short-circuited Rh/o-Hf0.5Zr0.5O2/Rh heterostructure (polar Pca2_1 phase, all layers (111)-oriented), 6 cation planes thick, ordered alloy, fcc Rh strained to fit the film, abrupt single-domain model, polarization counted from cubic fluorite, with 1/2 N added for each outermost cation at its top interface, polarized away from the top interface / PBEsol on r2SCAN+rVV10 geometries (remark: not checked against measurements; includes any change in the interface's reconstruction) / energy relative to the stoichiometric interface (N2 reference at 0 K, uncorrected): 0.00 eV per N added
a shorted capacitor of polar (Pca21) Hf0.5Zr0.5O2 (001) between O-ended IrO2(100) electrodes, 8 cation planes thick, ordered alloy, rutile IrO2 strained to fit the film, abrupt single-domain model, polarization counted from cubic fluorite, with 1/2 N added for each outermost cation at its top interface, polarized toward the top interface / PBEsol on r2SCAN+rVV10 geometries (remark: not checked against measurements; the reference film became distorted at an interface; includes any change in the interface's reconstruction) / energy relative to the stoichiometric interface (N2 reference at 0 K, uncorrected): 1.52 eV per N added
shorted thin-film capacitor of wurtzite-structured AlN(0001) with Ti-terminated TiN(111) as top and bottom electrodes, 8 cation planes thick, rock-salt TiN strained to fit the film, abrupt single-domain model, with 2/3 N added for each outermost cation at its top interface, polarized toward the top interface / PBEsol on r2SCAN+rVV10 geometries (remark: not checked against measurements; includes any change in the interface's reconstruction) / energy relative to the stoichiometric interface (N2 reference at 0 K, uncorrected): -2.43 eV per N added
a shorted capacitor of polar (Pca21) Hf0.5Zr0.5O2 (001) between RuAl(110) electrodes, 8 cation planes thick, ordered alloy, CsCl-type RuAl strained to fit the film, abrupt single-domain model, polarization counted from cubic fluorite, with 1/2 N added for each outermost cation at its top interface, polarized toward the top interface / PBEsol with a finer k-mesh on r2SCAN+rVV10 geometries (remark: not checked against measurements; includes any change in the interface's reconstruction) / energy relative to the stoichiometric interface (N2 reference at 0 K, uncorrected): -1.38 eV per N added